{"formula": "Li3Sc", "sg": "Pm-3m", "xc": "r²SCAN", "remark": "doubtful: the cell and its end members may not have kept one structure", "alloy formation energy referenced to the Fm-3m phases of scandium and lithium [meV/atom]": 247.2}
{"formula": "LiSc", "sg": "P4/mmm", "xc": "GGA-PBE", "remark": "doubtful: the cell and its end members may not have kept one structure", "alloy formation energy referenced to the Fm-3m phases of scandium and lithium [meV/atom]": 230.8}